Simulation summary

- γ-TaNO: DFT (r2SCAN) shortest distance from Ta to another atom 1.913 Å